crystal  space group  system  theory  remark  result
Pd1 S2 Se4 Ta2  C2/m  -  PBE+D3(BJ)  -  avg. interlayer spacing 5.984 Å
Ag1 Cl6 Cs1 In1 K1  F-43m  -  DFT-LDA  -  cell volume per atom 26.6 Å^3/atom
silicon ditelluride  I-42d  -  GGA-PBE  -  highest zone-center phonon frequency of the computed cell 366.7 1/cm
indium monoantimonide  I-4m2  Pb<sub>In</sub> defect, 25% Pb doping, +1.5% biaxial strain in the (001) plane  GGA-PBEsol  doubtful  cell parameter along the c axis 6.678 Å